Simulation summary

1. hexagonal intermetallic ZrPtCd (space group P6₃/mmc, #194): r2SCAN meta-GGA average volume per atom 18.9 Å³/atom
2. tetragonal intermetallic Pt₂Cu₂Be (space group I4/mmm, #139): r2SCAN meta-GGA magnetic moment 0.00 μB per atom
3. fcc Pd(111) slab: r2SCAN+rVV10 γ_surf 1.90 J m⁻²; vs expt.: Pd (fcc, Fm-3m): mean surface energy 2.1 J/m²
4. Ta3SI3Br4 (space group P3m1): rev-vdW-DF2 magnetic moment 0.00 μB per atom
5. monoclinic scandium zirconium oxide Sc₂Zr₃O₉ (space group C2/m, #12): r2SCAN+rVV10 formation energy from the elements -3.50 eV per atom
6. La5Si3 (space group P63/mcm), (0001) surface: r2SCAN+rVV10 work function 2.24 eV
7. tetragonal lead zirconium oxide PbZr₂O₂ (space group I4/mmm, #139): r2SCAN+rVV10 mass density 8.67 g/cm3, energy above the convex hull of competing phases 99 meV per atom, atomization energy per atom 6.48 eV per atom, density of states at the Fermi energy 0.47 per eV per atom
8. cubic intermetallic Sc₄AgIn₃ (space group Im3̄m, #229): r2SCAN meta-GGA formation energy from the elements -0.47 eV per atom